Computed values

Ca1 Sr10 (space group C2/m)
functional: r²SCAN
net moment: 0.2 μB per atom